First-principles data

compound; symmetry; theory; average U Bader charge [e]; average Rh Bader charge [e]; average B Bader charge [e]; average C Bader charge [e]
tetragonal B2CRh2U; I4/mmm; DFT (r2SCAN); 1.87; -0.50; 0.73; -2.32